* TiMoHfO9 (#99), in the TiMoIrO9 lattice: HISS D(E) averaged from about 0.4 eV below to about 0.4 eV above EF 0.060 states/eV per atom, DOS spin polarization near EF -97.62 %, max. atomic spin moment ms 1.746 μ_B
* LaYRu2CSi2 (Cm): HSE06 hybrid DFT V/N 18 Å^3/atom